Relaxed structures from a DFT study of W substituting for Si at the (131) twin boundary in C54 TiSi2

They can include metastable forms and reference structures, such as a clean host or a free molecule. Learned potentials proposed many of the starting structures, and made any amorphous part.

A periodic cell (Si95Ti48W), relaxed in r2SCAN with the first 24 atoms held:
144
Lattice="6.2638 7.4844 0 -3.5063 7.4844 0 0 0 27.4326" pbc="T T T"
Ti 1.402 2.964 0.413
Si 0.336 5.353 0.404
Si -0.906 8.06 0.448
Si 3.979 8.061 0.448
Ti 2.78 10.448 0.413
Si 1.715 12.837 0.404
Si 0.205 0.773 0.925
Si 1.583 8.257 0.925
Ti -2.142 5.871 0.962
Ti 2.743 5.87 0.962
Si -1.057 3.393 1.124
Si 0.322 10.877 1.124
Si 1.327 4.375 25.55
Ti 0.109 6.912 25.626
Ti 4.994 6.912 25.626
Si 2.706 11.86 25.55
Si -0.995 9.371 25.68
Si 3.89 9.371 25.68
Si -2.344 6.435 25.895
Si 2.541 6.435 25.895
Si 0.037 1.687 26.008
Si 1.417 9.171 26.008
Ti -1.098 4.062 26.09
Ti 0.281 11.545 26.09
Ti 0.242 6.959 2.614
Ti 5.128 6.959 2.616
Si 1.443 4.487 2.723
Si -0.932 9.418 2.658
Si 3.953 9.418 2.658
Si 2.822 11.972 2.722
Ti 0.14 2.359 3.224
Si -1.006 4.816 3.228
Si 3.878 4.818 3.227
Ti 1.519 9.844 3.225
Si -2.207 7.349 3.288
Si 2.678 7.351 3.288
Si 1.408 5.963 4.95
Ti 2.584 3.489 4.971
Si 0.256 8.489 4.991
Si 5.141 8.489 4.993
Ti 3.962 10.971 4.974
Si 2.788 13.447 4.95
Ti -1.035 6.356 5.526
Ti 3.85 6.352 5.521
Si -2.19 8.826 5.495
Si 2.693 8.824 5.494
Si 0.142 3.873 5.559
Si 1.52 11.355 5.555
Si -1.139 2.458 7.199
Ti -3.467 7.472 7.239
Ti 1.415 7.471 7.24
Si 0.241 9.943 7.2
Si -2.302 5.001 7.277
Si 2.583 4.995 7.27
Ti 1.302 2.853 7.807
Si 0.138 5.337 7.779
Si -1.027 7.859 7.847
Si 3.854 7.856 7.841
Ti 2.682 10.341 7.806
Si 1.512 12.826 7.782
Si 0.015 1.498 9.538
Ti -1.146 3.977 9.492
Si 2.571 6.45 9.49
Si -2.313 6.454 9.496
Si 1.4 8.978 9.536
Ti 0.238 11.457 9.5
Si 3.831 9.339 10.049
Si 1.298 4.356 10.096
Ti 5.008 6.842 10.134
Ti 0.122 6.851 10.132
Si -1.048 9.332 10.067
Si 2.681 11.836 10.11
Si 0.028 3.034 11.804
Ti 2.604 7.941 11.809
Ti -2.314 7.98 11.815
Si 1.405 10.466 11.766
Si -1.177 5.526 11.883
Si 3.729 5.5 11.896
Si 1.276 5.758 12.228
Si 5.034 8.474 12.201
Si 2.687 13.239 12.279
Ti 2.473 3.361 12.387
Si 0.18 8.438 12.41
Ti 3.814 10.852 12.408
Si 1.08 2.047 14.085
Ti -0.063 4.478 14.081
Si -1.188 6.989 14.119
Si 3.784 7.009 14.077
Si 2.36 9.421 14.074
Ti 1.349 11.956 14.125
Ti 1.357 6.776 14.613
Si 2.62 14.223 14.613
Ti 4.967 9.156 14.734
Si 2.382 4.093 14.871
W 0 9.212 14.899
Si 3.785 11.559 14.853
Si -1.151 5.581 16.305
Si 3.648 5.65 16.288
Ti -2.349 8.037 16.375
Si -0.032 3.032 16.465
Ti 2.589 8.101 16.465
Si 1.344 10.51 16.544
Ti 2.624 12.66 16.934
Ti 1.253 5.142 17.025
Si 0.126 7.61 17.003
Si 5.005 7.648 17.031
Si -1.121 10.188 17.011
Si 3.812 10.212 16.971
Si -0.012 1.538 18.708
Ti -1.187 4.024 18.72
Si -2.369 6.479 18.741
Si 1.355 9.029 18.711
Ti 0.18 11.512 18.727
Si 2.53 6.498 18.765
Si 0.079 6.162 19.245
Si 4.97 6.162 19.225
Si 1.248 3.625 19.321
Ti -1.087 8.615 19.275
Ti 3.809 8.637 19.267
Si 2.626 11.118 19.308
Si 3.899 12.508 20.944
Si 2.516 5.02 20.956
Ti 1.34 7.493 21.004
Ti 6.228 7.488 20.997
Si 0.173 9.963 21.034
Si 5.062 9.964 21.034
Si 1.24 2.127 21.539
Si 2.62 9.62 21.525
Ti 0.078 4.614 21.563
Si -1.1 7.095 21.597
Si 3.786 7.095 21.587
Ti 1.456 12.103 21.558
Ti 2.509 3.476 23.259
Si 1.357 5.962 23.294
Si 0.162 8.48 23.261
Si 5.047 8.479 23.257
Ti 3.889 10.96 23.254
Si 2.735 13.448 23.288
Si 0.062 3.084 23.842
Si -1.077 5.602 23.777
Si 3.81 5.602 23.774
Si 1.442 10.569 23.839
Ti -2.275 8.096 23.872
Ti 2.61 8.098 23.869

A slab (Si95Ti48W), relaxed in r2SCAN with the first 24 atoms held:
144
Lattice="6.2638 7.4844 0 -3.5063 7.4844 0 0 0 38.73" pbc="T T F"
Si 1.315 4.378 17.936
Si 2.694 11.862 17.936
Ti 0.093 6.913 18.009
Ti 4.978 6.913 18.009
Si -1.007 9.375 18.069
Si 3.877 9.375 18.069
Si -2.359 6.437 18.291
Si 2.526 6.437 18.291
Si 0.026 1.689 18.4
Si 1.405 9.173 18.4
Ti -1.11 4.064 18.481
Ti 0.269 11.548 18.481
Ti 1.395 2.971 20.236
Si 0.334 5.364 20.227
Ti 2.774 10.455 20.236
Si 1.713 12.848 20.227
Si -0.907 8.068 20.274
Si 3.978 8.069 20.274
Si 0.205 0.783 20.758
Ti -2.143 5.876 20.789
Ti 2.742 5.876 20.789
Si 1.584 8.267 20.758
Si -1.062 3.403 20.951
Si 0.317 10.887 20.951
Si 2.373 8.842 6.297
Si 1.044 1.996 6.45
Ti 0.059 4.582 6.526
Si -1.322 7.024 6.458
Ti 1.559 11.58 6.546
Si 2.521 4.045 6.935
Si 2.482 14.176 6.901
W 3.455 6.476 6.958
Si 1.024 6.921 6.973
Ti 4.86 9.124 7.036
Ti -0.027 9.186 7.165
Si 3.959 11.588 7.183
Si -1.185 5.628 8.68
Ti -2.4 8.026 8.726
Si -0.035 3.024 8.765
Ti 2.453 8.003 8.89
Si 1.343 10.422 8.902
Si 3.694 5.372 9.073
Ti 1.223 5.196 9.255
Si 4.953 7.594 9.251
Si 3.782 10.14 9.278
Si -1.138 10.206 9.308
Ti 2.637 12.613 9.268
Si 0.016 7.651 9.411
Si -0.046 1.524 11.004
Ti -1.218 3.986 11.048
Si -2.404 6.47 11.072
Si 1.318 8.989 11.109
Ti 0.161 11.432 11.135
Si 2.464 6.439 11.154
Si 0.034 6.123 11.617
Si 4.932 6.114 11.598
Ti 3.782 8.578 11.613
Si 1.204 3.591 11.664
Ti -1.125 8.604 11.659
Si 2.618 11.074 11.656
Si 2.49 4.988 13.332
Ti 6.2 7.469 13.339
Si 3.871 12.486 13.298
Ti 1.312 7.451 13.381
Si 0.149 9.923 13.427
Si 5.039 9.94 13.371
Si 1.214 2.117 13.901
Ti 0.047 4.597 13.928
Si 2.598 9.585 13.892
Ti 1.436 12.071 13.934
Si -1.133 7.076 13.97
Si 3.766 7.067 13.97
Ti 2.491 3.457 15.637
Si 0.142 8.46 15.645
Si 5.031 8.47 15.625
Ti 3.869 10.948 15.614
Si 1.335 5.944 15.669
Si 2.717 13.439 15.651
Si 0.042 3.075 16.223
Si -1.097 5.591 16.162
Si 3.792 5.589 16.158
Si 1.427 10.559 16.224
Ti -2.294 8.088 16.258
Ti 2.596 8.085 16.25
Ti 0.246 6.984 22.455
Ti 5.131 6.984 22.455
Si -0.93 9.443 22.5
Si 3.954 9.444 22.5
Si 1.446 4.513 22.565
Si 2.825 11.997 22.566
Ti 0.142 2.383 23.06
Si -1.002 4.841 23.062
Si 3.882 4.841 23.062
Si -2.202 7.376 23.123
Si 2.683 7.376 23.123
Ti 1.52 9.868 23.062
Ti 2.593 3.526 24.824
Si 1.421 5.994 24.792
Si 0.265 8.53 24.842
Si 5.15 8.531 24.841
Ti 3.972 11.01 24.824
Si 2.8 13.479 24.792
Si -2.18 8.864 25.34
Si 2.705 8.864 25.34
Si 0.153 3.91 25.412
Ti -1.022 6.394 25.377
Ti 3.863 6.394 25.377
Si 1.531 11.395 25.412
Si -1.116 2.518 27.073
Si -2.293 5.047 27.125
Si 2.592 5.047 27.125
Ti -3.457 7.523 27.082
Ti 1.428 7.523 27.082
Si 0.263 10.002 27.073
Si 0.148 5.389 27.642
Si 1.527 12.873 27.642
Ti 1.328 2.906 27.659
Si -1.017 7.915 27.689
Si 3.868 7.915 27.689
Ti 2.707 10.39 27.66
Si 0.065 1.583 29.442
Ti -1.116 4.065 29.436
Si -2.296 6.533 29.37
Si 2.59 6.533 29.37
Si 1.444 9.068 29.442
Ti 0.262 11.55 29.436
Ti 0.144 6.908 29.94
Ti 5.029 6.907 29.94
Si -0.98 9.385 29.92
Si 3.905 9.385 29.92
Si 1.331 4.483 30.04
Si 2.71 11.968 30.039
Si 0.065 2.946 31.633
Ti -2.28 8.081 31.645
Ti 2.605 8.081 31.645
Si 1.443 10.431 31.633
Si -1.159 5.634 31.718
Si 3.726 5.635 31.718
Ti 2.521 3.412 32.198
Si 1.284 5.927 32.206
Si 0.14 8.349 32.238
Si 5.025 8.349 32.238
Ti 3.9 10.896 32.198
Si 2.662 13.411 32.206

A slab (Si95Ti48W), relaxed in r2SCAN with the first 24 atoms held:
144
Lattice="6.2638 7.4844 0 -3.5063 7.4844 0 0 0 38.73" pbc="T T F"
Si 1.315 4.378 17.936
Si 2.694 11.862 17.936
Ti 0.093 6.913 18.009
Ti 4.978 6.913 18.009
Si -1.007 9.375 18.069
Si 3.877 9.375 18.069
Si -2.359 6.437 18.291
Si 2.526 6.437 18.291
Si 0.026 1.689 18.4
Si 1.405 9.173 18.4
Ti -1.11 4.064 18.481
Ti 0.269 11.548 18.481
Ti 1.395 2.971 20.236
Si 0.334 5.364 20.227
Ti 2.774 10.455 20.236
Si 1.713 12.848 20.227
Si -0.907 8.068 20.274
Si 3.978 8.069 20.274
Si 0.205 0.783 20.758
Ti -2.143 5.876 20.789
Ti 2.742 5.876 20.789
Si 1.584 8.267 20.758
Si -1.062 3.403 20.951
Si 0.317 10.887 20.951
Si 1.093 1.936 6.495
Ti -0.033 4.476 6.539
Si -1.267 6.989 6.534
Si 3.618 6.989 6.534
Si 2.472 9.42 6.495
Ti 1.345 11.96 6.539
Si 1.173 6.692 7.026
Si 2.552 14.176 7.026
Si 2.395 4.012 7.105
Ti 0.053 9.142 7.096
Ti 4.938 9.142 7.096
Si 3.773 11.496 7.105
Si -1.223 5.549 8.695
Si 3.662 5.549 8.695
Si -0.026 2.968 8.813
Ti -2.409 7.976 8.791
Ti 2.476 7.976 8.791
Si 1.352 10.452 8.813
Ti 1.216 5.13 9.306
Si -1.108 10.135 9.293
Si 3.777 10.135 9.293
Ti 2.595 12.615 9.306
Si 0.038 7.598 9.37
Si 4.923 7.598 9.37
Si -0.063 1.495 11.052
Ti -1.227 3.973 11.074
Si -2.403 6.454 11.096
Si 2.482 6.454 11.096
Si 1.316 8.98 11.052
Ti 0.152 11.458 11.074
Si 0.042 6.115 11.611
Si 4.927 6.115 11.611
Ti -1.122 8.592 11.649
Ti 3.763 8.592 11.649
Si 1.215 3.589 11.654
Si 2.594 11.073 11.653
Si 2.49 4.988 13.308
Si 3.869 12.472 13.309
Ti 1.314 7.462 13.361
Ti 6.199 7.462 13.361
Si 0.15 9.936 13.394
Si 5.035 9.936 13.394
Si 1.216 2.11 13.899
Ti 0.051 4.591 13.931
Si 2.595 9.595 13.899
Ti 1.429 12.076 13.931
Si -1.127 7.067 13.966
Si 3.758 7.067 13.966
Ti 2.49 3.461 15.626
Si 0.143 8.468 15.631
Si 5.028 8.467 15.632
Ti 3.869 10.945 15.626
Si 1.339 5.949 15.657
Si 2.718 13.434 15.658
Si 0.044 3.076 16.224
Si -1.095 5.59 16.16
Si 3.79 5.59 16.16
Si 1.423 10.561 16.224
Ti -2.293 8.087 16.256
Ti 2.592 8.088 16.256
Ti 0.246 6.986 22.456
Ti 5.131 6.983 22.455
Si -0.932 9.444 22.501
Si 3.955 9.443 22.497
Si 1.443 4.515 22.565
Si 2.824 11.995 22.565
Ti 0.142 2.386 23.062
Si -1.003 4.844 23.063
Si 3.881 4.839 23.059
Si -2.202 7.379 23.125
Si 2.684 7.373 23.116
Ti 1.52 9.867 23.057
Ti 2.589 3.536 24.83
Si 1.418 6.004 24.796
Si 0.265 8.541 24.848
Si 5.152 8.522 24.833
Ti 3.971 11.004 24.819
Si 2.803 13.476 24.786
Si -2.182 8.872 25.347
Si 2.705 8.855 25.331
Si 0.148 3.921 25.415
Ti -1.022 6.406 25.382
Ti 3.863 6.391 25.372
Si 1.525 11.391 25.409
Si -1.117 2.495 27.051
Si -2.285 5.034 27.113
Si 2.588 5.062 27.13
Ti -3.448 7.51 27.084
Ti 1.426 7.542 27.096
Si 0.249 10.001 27.079
Ti 2.703 10.366 27.627
Si 1.549 12.864 27.623
Ti 1.31 2.915 27.675
Si 0.152 5.416 27.65
Si -1.017 7.93 27.721
Si 3.868 7.9 27.689
Si 0.046 1.511 29.405
Ti -1.086 4.01 29.373
Si -2.282 6.486 29.371
Si 2.557 6.586 29.408
Ti 0.241 11.611 29.417
Si 1.427 9.269 29.631
Si 3.89 9.338 29.892
Si 2.771 11.842 29.87
Ti 5.03 6.829 29.952
Ti 0.128 7.014 30.039
Si -1.029 9.471 29.979
Si 1.286 4.541 30.11
Si 0.019 2.876 31.535
Si -1.175 5.526 31.604
Ti -2.312 8 31.668
Ti 2.567 8.17 31.697
W 1.366 11.152 31.79
Si 3.607 5.827 31.942
Si 1.204 6.008 32.248
Si 0.135 8.866 32.217
Ti 3.886 10.782 32.155
Ti 2.292 3.538 32.304
Si 4.993 8.155 32.296
Si 2.708 13.288 32.327

A slab (Si95Ti48W), relaxed in r2SCAN with the first 24 atoms held:
144
Lattice="6.2638 7.4844 0 -3.5063 7.4844 0 0 0 38.73" pbc="T T F"
Si 1.315 4.378 17.936
Si 2.694 11.862 17.936
Ti 0.093 6.913 18.009
Ti 4.978 6.913 18.009
Si -1.007 9.375 18.069
Si 3.877 9.375 18.069
Si -2.359 6.437 18.291
Si 2.526 6.437 18.291
Si 0.026 1.689 18.4
Si 1.405 9.173 18.4
Ti -1.11 4.064 18.481
Ti 0.269 11.548 18.481
Ti 1.395 2.971 20.236
Si 0.334 5.364 20.227
Ti 2.774 10.455 20.236
Si 1.713 12.848 20.227
Si -0.907 8.068 20.274
Si 3.978 8.069 20.274
Si 0.205 0.783 20.758
Ti -2.143 5.876 20.789
Ti 2.742 5.876 20.789
Si 1.584 8.267 20.758
Si -1.062 3.403 20.951
Si 0.317 10.887 20.951
Si 1.093 1.935 6.495
Ti -0.034 4.475 6.539
Si -1.267 6.989 6.534
Si 3.617 6.989 6.534
Si 2.471 9.419 6.495
Ti 1.345 11.96 6.539
Si 1.173 6.691 7.026
Si 2.551 14.175 7.026
Si 2.394 4.011 7.105
Ti 0.053 9.141 7.096
Ti 4.938 9.141 7.096
Si 3.773 11.495 7.105
Si -1.223 5.548 8.695
Si 3.662 5.548 8.695
Si -0.027 2.967 8.813
Ti -2.409 7.975 8.791
Ti 2.476 7.975 8.791
Si 1.352 10.452 8.813
Ti 1.215 5.13 9.306
Si -1.108 10.134 9.293
Si 3.777 10.134 9.293
Ti 2.594 12.614 9.306
Si 0.037 7.597 9.37
Si 4.922 7.597 9.37
Si -0.063 1.495 11.052
Ti -1.227 3.973 11.074
Si -2.404 6.454 11.096
Si 2.481 6.454 11.096
Si 1.316 8.979 11.052
Ti 0.151 11.457 11.074
Si 0.042 6.115 11.611
Si 4.927 6.115 11.611
Ti -1.122 8.591 11.649
Ti 3.763 8.591 11.649
Si 1.215 3.588 11.654
Si 2.594 11.073 11.654
Si 2.49 4.987 13.308
Si 3.868 12.472 13.308
Ti 1.314 7.462 13.361
Ti 6.199 7.462 13.361
Si 0.149 9.935 13.394
Si 5.034 9.935 13.395
Si 1.216 2.11 13.899
Ti 0.05 4.591 13.93
Si 2.595 9.594 13.899
Ti 1.429 12.075 13.931
Si -1.128 7.067 13.966
Si 3.757 7.067 13.967
Ti 2.49 3.461 15.626
Si 0.143 8.467 15.631
Si 5.028 8.467 15.631
Ti 3.869 10.945 15.626
Si 1.339 5.949 15.658
Si 2.717 13.433 15.658
Si 0.044 3.076 16.224
Si -1.095 5.591 16.16
Si 3.79 5.59 16.16
Si 1.422 10.56 16.224
Ti -2.293 8.087 16.256
Ti 2.592 8.087 16.256
Ti 0.246 6.983 22.455
Ti 5.13 6.984 22.457
Si -0.932 9.441 22.493
Si 3.954 9.444 22.501
Si 1.443 4.511 22.563
Si 2.824 11.998 22.565
Ti 0.141 2.383 23.063
Si -1.005 4.84 23.06
Si 3.88 4.842 23.062
Si -2.203 7.375 23.123
Si 2.682 7.378 23.122
Ti 1.52 9.868 23.06
Ti 2.594 3.52 24.823
Si 1.421 5.992 24.789
Si 0.266 8.52 24.83
Si 5.144 8.534 24.847
Ti 3.97 11.012 24.824
Si 2.798 13.481 24.797
Si -2.18 8.857 25.329
Si 2.698 8.869 25.348
Si 0.152 3.911 25.411
Ti -1.02 6.388 25.375
Ti 3.86 6.396 25.378
Si 1.53 11.397 25.411
Si -1.125 2.522 27.072
Si -2.289 5.053 27.134
Si 2.586 5.062 27.132
Ti -3.45 7.534 27.091
Ti 1.427 7.51 27.084
Si 0.271 9.991 27.063
Ti 1.332 2.904 27.635
Si 0.146 5.378 27.646
Si 1.537 12.88 27.627
Si -1.006 7.906 27.67
Si 3.855 7.915 27.693
Ti 2.702 10.406 27.688
Si 0.087 1.616 29.428
Si -2.268 6.538 29.371
Ti 0.252 11.509 29.369
Ti -1.156 4.072 29.463
Si 2.616 6.462 29.46
Si 1.461 9.051 29.451
Ti 5.07 6.935 29.909
Si -0.962 9.374 29.892
Si 3.914 9.369 29.92
Si 1.325 4.423 30.023
Ti 0.161 6.894 29.974
Si 2.65 12.005 30.097
Si 0.023 2.919 31.607
Ti 2.62 8.043 31.636
Ti -2.222 8.132 31.622
W 4.027 5.473 31.74
Si 1.409 10.435 31.716
Si -1.083 5.608 31.785
Si 1.45 5.832 32.143
Ti 2.459 3.309 32.188
Ti 3.892 10.87 32.186
Si 5.006 8.183 32.276
Si 0.173 8.351 32.256
Si 2.823 13.569 32.319

A slab (Si95Ti48W), relaxed in r2SCAN with the first 24 atoms held:
144
Lattice="6.2638 7.4844 0 -3.5063 7.4844 0 0 0 38.73" pbc="T T F"
Si 1.315 4.378 17.936
Si 2.694 11.862 17.936
Ti 0.093 6.913 18.009
Ti 4.978 6.913 18.009
Si -1.007 9.375 18.069
Si 3.877 9.375 18.069
Si -2.359 6.437 18.291
Si 2.526 6.437 18.291
Si 0.026 1.689 18.4
Si 1.405 9.173 18.4
Ti -1.11 4.064 18.481
Ti 0.269 11.548 18.481
Ti 1.395 2.971 20.236
Si 0.334 5.364 20.227
Ti 2.774 10.455 20.236
Si 1.713 12.848 20.227
Si -0.907 8.068 20.274
Si 3.978 8.069 20.274
Si 0.205 0.783 20.758
Ti -2.143 5.876 20.789
Ti 2.742 5.876 20.789
Si 1.584 8.267 20.758
Si -1.062 3.403 20.951
Si 0.317 10.887 20.951
Si 1.093 1.937 6.496
Ti -0.034 4.477 6.539
Si -1.267 6.99 6.534
Si 3.618 6.99 6.534
Si 2.472 9.421 6.496
Ti 1.345 11.961 6.539
Si 1.173 6.692 7.027
Si 2.552 14.176 7.027
Si 2.395 4.012 7.105
Ti 0.053 9.142 7.096
Ti 4.938 9.142 7.096
Si 3.773 11.496 7.106
Si -1.223 5.55 8.695
Si 3.662 5.549 8.695
Si -0.026 2.969 8.814
Ti -2.409 7.977 8.791
Ti 2.476 7.977 8.791
Si 1.352 10.453 8.813
Ti 1.216 5.131 9.307
Si -1.108 10.135 9.294
Si 3.777 10.135 9.294
Ti 2.595 12.615 9.307
Si 0.038 7.599 9.37
Si 4.923 7.599 9.37
Si -0.063 1.496 11.052
Ti -1.227 3.974 11.074
Si -2.403 6.455 11.096
Si 2.482 6.455 11.096
Si 1.316 8.98 11.052
Ti 0.152 11.458 11.074
Si 0.042 6.116 11.612
Si 4.927 6.116 11.612
Ti -1.122 8.592 11.65
Ti 3.763 8.592 11.65
Si 1.215 3.589 11.654
Si 2.594 11.074 11.654
Si 2.49 4.988 13.309
Si 3.869 12.472 13.309
Ti 1.314 7.462 13.362
Ti 6.199 7.462 13.362
Si 0.15 9.936 13.395
Si 5.035 9.936 13.395
Si 1.216 2.11 13.899
Ti 0.051 4.592 13.931
Si 2.595 9.595 13.899
Ti 1.429 12.076 13.931
Si -1.127 7.068 13.967
Si 3.758 7.067 13.967
Ti 2.49 3.461 15.627
Si 0.143 8.467 15.632
Si 5.028 8.467 15.632
Ti 3.869 10.946 15.626
Si 1.339 5.949 15.658
Si 2.718 13.434 15.658
Si 0.044 3.076 16.224
Si -1.095 5.591 16.16
Si 3.79 5.591 16.16
Si 1.423 10.56 16.224
Ti -2.293 8.087 16.256
Ti 2.592 8.087 16.256
Ti 0.248 6.98 22.456
Ti 5.129 6.983 22.452
Si -0.93 9.44 22.496
Si 3.952 9.443 22.498
Si 1.445 4.511 22.569
Si 2.821 12 22.566
Ti 0.14 2.38 23.059
Si -1.005 4.838 23.056
Si 3.882 4.841 23.063
Si -2.201 7.37 23.109
Si 2.683 7.376 23.124
Ti 1.519 9.87 23.062
Ti 2.594 3.53 24.833
Si 1.421 5.994 24.777
Si 0.268 8.526 24.836
Si 5.146 8.532 24.845
Ti 3.968 11.017 24.822
Si 2.799 13.494 24.793
Si -2.179 8.853 25.316
Si 2.702 8.868 25.341
Si 0.142 3.931 25.413
Ti -1.016 6.393 25.377
Ti 3.853 6.395 25.389
Si 1.534 11.405 25.415
Si -1.142 2.512 27.045
Si 0.29 9.971 27.044
Si -2.276 5.051 27.131
Ti -3.448 7.55 27.101
Ti 1.434 7.503 27.069
Si 2.587 5.039 27.178
Ti 1.336 2.853 27.59
Si 1.545 12.908 27.635
Si 0.157 5.368 27.711
Si -0.997 7.899 27.714
Si 3.863 7.909 27.717
Ti 2.707 10.394 27.677
Ti -1.217 4.043 29.431
Si -2.304 6.51 29.361
Si 2.598 6.49 29.401
Si 1.444 9.035 29.418
Ti 0.34 11.527 29.375
Si 0.053 1.669 29.469
W 1.344 4.257 29.903
Si -0.965 9.373 29.935
Ti 0.13 6.907 29.982
Ti 5.049 6.938 29.981
Si 3.87 9.365 29.963
Si 2.69 11.987 30.093
Si 3.696 5.555 31.641
Ti -2.326 8.044 31.649
Si 1.401 10.422 31.594
Si -1.186 5.554 31.732
Ti 2.556 8.041 31.676
Si -0.04 3.01 31.756
Si 1.265 5.775 32.096
Ti 2.438 3.383 32.2
Si 0.079 8.438 32.227
Si 4.985 8.418 32.242
Si 2.648 13.387 32.243
Ti 3.796 10.891 32.262

A slab (Si95Ti48W), relaxed in r2SCAN with the first 24 atoms held:
144
Lattice="6.2638 7.4844 0 -3.5063 7.4844 0 0 0 38.73" pbc="T T F"
Si 1.315 4.378 17.936
Si 2.694 11.862 17.936
Ti 0.093 6.913 18.009
Ti 4.978 6.913 18.009
Si -1.007 9.375 18.069
Si 3.877 9.375 18.069
Si -2.359 6.437 18.291
Si 2.526 6.437 18.291
Si 0.026 1.689 18.4
Si 1.405 9.173 18.4
Ti -1.11 4.064 18.481
Ti 0.269 11.548 18.481
Ti 1.395 2.971 20.236
Si 0.334 5.364 20.227
Ti 2.774 10.455 20.236
Si 1.713 12.848 20.227
Si -0.907 8.068 20.274
Si 3.978 8.069 20.274
Si 0.205 0.783 20.758
Ti -2.143 5.876 20.789
Ti 2.742 5.876 20.789
Si 1.584 8.267 20.758
Si -1.062 3.403 20.951
Si 0.317 10.887 20.951
Si 1.092 1.937 6.495
Ti -0.034 4.477 6.539
Si -1.268 6.99 6.534
Si 3.617 6.99 6.534
Si 2.471 9.421 6.495
Ti 1.345 11.961 6.539
Si 1.172 6.693 7.026
Si 2.551 14.177 7.026
Si 2.394 4.012 7.105
Ti 0.053 9.142 7.096
Ti 4.937 9.143 7.096
Si 3.773 11.497 7.105
Si -1.224 5.55 8.695
Si 3.661 5.55 8.695
Si -0.027 2.969 8.813
Ti -2.409 7.977 8.791
Ti 2.475 7.977 8.791
Si 1.352 10.453 8.813
Ti 1.215 5.131 9.306
Si -1.108 10.136 9.293
Si 3.777 10.136 9.293
Ti 2.594 12.615 9.306
Si 0.037 7.599 9.369
Si 4.922 7.599 9.37
Si -0.063 1.496 11.052
Ti -1.228 3.974 11.074
Si -2.404 6.455 11.095
Si 2.481 6.455 11.096
Si 1.316 8.98 11.052
Ti 0.151 11.458 11.074
Si 0.041 6.116 11.611
Si 4.926 6.116 11.611
Ti -1.123 8.592 11.649
Ti 3.762 8.592 11.649
Si 1.215 3.589 11.653
Si 2.593 11.074 11.653
Si 2.489 4.988 13.308
Si 3.868 12.472 13.308
Ti 1.314 7.462 13.361
Ti 6.199 7.462 13.361
Si 0.149 9.936 13.394
Si 5.034 9.936 13.394
Si 1.216 2.11 13.899
Ti 0.05 4.592 13.93
Si 2.594 9.595 13.899
Ti 1.429 12.076 13.93
Si -1.128 7.067 13.966
Si 3.757 7.067 13.966
Ti 2.49 3.461 15.626
Si 0.143 8.467 15.632
Si 5.027 8.467 15.631
Ti 3.869 10.945 15.626
Si 1.339 5.949 15.658
Si 2.718 13.433 15.657
Si 0.044 3.076 16.224
Si -1.095 5.59 16.16
Si 3.79 5.591 16.16
Si 1.422 10.56 16.224
Ti -2.293 8.087 16.255
Ti 2.591 8.088 16.256
Ti 0.244 6.984 22.454
Ti 5.131 6.983 22.455
Si -0.934 9.443 22.498
Si 3.955 9.443 22.5
Si 1.445 4.511 22.564
Si 2.822 11.996 22.562
Ti 0.141 2.386 23.07
Si -1.005 4.841 23.062
Si 3.883 4.841 23.058
Si -2.203 7.378 23.128
Si 2.681 7.375 23.12
Ti 1.517 9.867 23.058
Ti 2.591 3.524 24.818
Si 1.413 5.988 24.787
Si 0.263 8.527 24.836
Si 5.156 8.527 24.845
Ti 3.974 11.01 24.821
Si 2.801 13.477 24.789
Si 2.702 8.861 25.33
Si 0.153 3.903 25.43
Ti -1.023 6.393 25.387
Ti 3.858 6.389 25.365
Si -2.171 8.865 25.369
Si 1.528 11.387 25.401
Si -1.124 2.504 27.079
Si -2.288 5.039 27.118
Si 2.581 5.057 27.117
Ti -3.455 7.513 27.081
Ti 1.407 7.518 27.067
Si 0.248 9.999 27.097
Ti 2.707 10.386 27.644
Si 1.544 12.872 27.598
Ti 1.302 2.915 27.712
Si 0.133 5.399 27.675
Si 3.853 7.9 27.668
Si -1.019 7.983 27.836
Si 0.02 1.495 29.422
Ti -1.146 4.03 29.444
Si -2.317 6.539 29.393
Si 2.554 6.54 29.356
Si 1.373 9.064 29.37
Ti 0.28 11.581 29.363
Ti 4.993 6.863 29.928
Si 3.851 9.337 29.899
Ti 0.124 6.883 30.024
Si 2.696 11.943 30.01
Si 1.338 4.477 30.084
W -1.065 9.524 30.18
Si 0.073 2.85 31.603
Ti 2.512 8.075 31.637
Si 1.291 10.408 31.565
Si -1.247 5.556 31.728
Si 3.663 5.671 31.715
Ti -2.404 7.919 31.716
Si 1.243 5.841 32.221
Si 4.918 8.248 32.233
Ti 3.841 10.822 32.155
Si 2.549 13.267 32.228
Si 0.021 8.375 32.34
Ti 2.435 3.486 32.354
